{"formula": "clean Mo(110)", "case": "band of the antisymmetric C-H stretch of CH3 bonded to Mo and Si (2 modes per cell) at the reacting site before the step F* + SiMe3* → SiMe3F (earlier: SiMe3F dissociates at its bond to F), 1.1 nm² cell", "xc": "rev-vdW-DF2", "remark": "such values missed their lab check in r2SCAN+rVV10", "harmonic freq. (intensity-weighted avg.) [cm-1]": 3015}
{"formula": "an O vacancy near the interface of SiO2 on the polar faces of Al0.25Ga0.75N", "case": "5.9 Å into the amorphous SiO2 from interface 1, the metal face, (0001), of Al0.25Ga0.75N against SiO2, total charge 0, reaction: among the atoms of Si-Si + H2, a step that breaks H-H and forms Si-H and Si-H", "xc": "r2SCAN + transition-state theory with a kT/h prefactor", "remark": "one path at one site in one model; a more direct path may be much lower; may include a change elsewhere in the stack; the reactants have a lower arrangement; not checked against measurements", "base-10 logarithm of the zero-point-corrected forward rate in s⁻¹ at 125 °C": -6.6, "base-10 logarithm of the zero-point-corrected forward rate in s⁻¹ at 400 °C": 1.6}
{"formula": "adsorbed Al(CH3)ClI → adsorbed Al(CH3)Cl + adsorbed I on θ-CuAl2(101) with Al/Cu termination", "xc": "RPBE//rev-vdW-DF2", "Ea from the adsorbed reactant [eV]": 0.12, "saddle-point energy with respect to the gaseous reactant [eV]": -0.57}
{"formula": "Ta(110) with its terrace covered by 3.3 Cl per nm²", "case": "etch step *TaOCl2 + *Cl → TaOCl3(g) (the Ta is an adatom, and takes Cl from the terrace), 1.23 nm² cell", "xc": "transition-state theory on rev-vdW-DF2//r2SCAN+rVV10", "remark": "not checked against measurements; the products lie above the transition state", "log10 of the rate constant for crossing the barrier (in s⁻¹) at 25 °C": -1.0, "log10 of the rate constant for crossing the barrier (in s⁻¹) at 250 °C": 4.8, "log10 of the rate constant for crossing the barrier (in s⁻¹) at 600 °C": 7.9}
{"formula": "reaction Al(CH3)(Cp)* → Al(Cp)* + CH3* on Al-terminated D023-ZrAl3(110)", "xc": "rev-vdW-DF2", "Al-C bond length in the transition state (breaking bond) [Å]": 2.44, "imaginary frequency of the transition state (magnitude, rigid slab) [cm-1]": 64, "net atomic Bader charges summed over the adsorbate in the transition state [e]": -0.78, "ZPE correction to the forward barrier [eV]": -0.02}
{"formula": "α-cristobalite SiO2(101) with 4.9 single silanols per nm²", "case": "reaction O-WF5* + iPrOH → O-WF4(OiPr)* + HF (co-reactant's ligand exchange; following O-H* + WF6 → O-WF5* + HF; the grafted W is bonded to one O of the surface), 1.63 nm² cell", "xc": "r2SCAN+rVV10", "pre-reaction HOMO level of the slab relative to E_vac [eV]": -8.51, "vacuum-aligned lowest empty level of the slab before the surface reaction [eV]": -5.16, "Δμ⊥ per cell (TS minus unreacted surface, positive toward vacuum) [e Å]": 0.25}
{"formula": "hydroxylated (0001) slab of hexagonal La2O3 (OH coverage: 10.0 nm⁻²)", "case": "O atom (in C6H19N3OTa; bonded to H and Ta, and to 2 La of the surface; donating an H bond to O) of the adsorbed product of the step O-Ta(NMe2)4* + H2O → O-Ta(NMe2)3(OH)* + HNMe2 (earlier: Ta(NMe2)5 binds at O-H and loses NMe2 as HNMe2), coverage 0.83 per nm²", "xc": "r2SCAN on r2SCAN+rVV10 geometries", "remark": "one of several forms of this termination; the surface is metastable, as it has a lower form; the product may have lower forms", "ground-state partial charge on O from Bader analysis [e]": -1.33}
{"formula": "the aqueous oxidation of the Si-H bond of Si(OH)-H on an edge of a ten-atom cage cut from silicon and capped with H, as on a (100) face (a cluster model of silicon) by H2O2 with F⁻", "case": "3 further explicit waters, etchant at 1 mol/L, its parts already together, multistep oxidation", "xc": "ωB97M-V/SMD//B3LYP-D4", "remark": "this method missed its lab check", "gas-phase electronic component of the free-energy barrier at 25 °C [kJ mol⁻¹]": -51.6, "implicit-solvent correction to the activation free energy at 25 °C [kJ mol⁻¹]": 95.8, "vibrational zero-point term in the activation Gibbs energy at T = 25 °C [kJ mol⁻¹]": -4.8, "thermal enthalpy term in the activation free energy at 25 °C [kJ mol⁻¹]": 1.2, "entropy correction (-TΔS) to the Gibbs activation energy at 25 °C [kJ mol⁻¹]": 52.8}